Computed values

Ag5 Al1 S4 [Cc] by r²SCAN+rVV10 -> volume 20 Å³/atom
La2WO5(O2) [P212121] by r²SCAN+rVV10 -> volume 13 Å³/atom
Co1 Pd1 Sr1 [P-3m1] by r2SCAN -> volume 25 Å³/atom
Li4CaTeI4 [C2/m] by r2SCAN -> volume 34 Å³/atom
Sm2PdGeRu2O12 [P312] by r²SCAN+rVV10 -> volume 12 Å³/atom
Au1 Ca6 O8 [I4/mmm] by r2SCAN -> volume 14 Å³/atom
YSc2Be3Al3Si3C9 [P63] by r2SCAN -> volume 11 Å³/atom
O4 Sc3 [I4/mmm] by r2SCAN -> volume 12 Å³/atom
Mn5 N2 Zn1 [Cmmm] by r2SCAN -> volume 12 Å³/atom
As1 Au1 Bi2 Th4 [P4/mmm] by r²SCAN+rVV10 -> volume 31 Å³/atom
Cu3SnO5 [P1] by r²SCAN+rVV10 -> volume 11 Å³/atom
Si3B4 [P-1] by r2SCAN -> volume 13 Å³/atom